Calculated properties

I4BrCl (space group P1); PBEsol+D3(BJ) (remark: doubtful: it includes the strain energy of another functional's geometry); formation energy referenced to the P1 phases of I2Br and I2Cl: 1.196 meV per atom